Calculated properties

monoclinic KHTeOF₄ (P2₁, monoclinic) by r2SCAN+rVV10 -> ρ_calc 3.64 g/cc, signed distance to the hull of all other phases (positive above) 0 meV/atom, atomisation energy per atom 3.74 eV/atom
rhombohedral ZrRb₃BBr₁₀ (R3m, rhombohedral) by r²SCAN -> heat of formation -1.52 eV/atom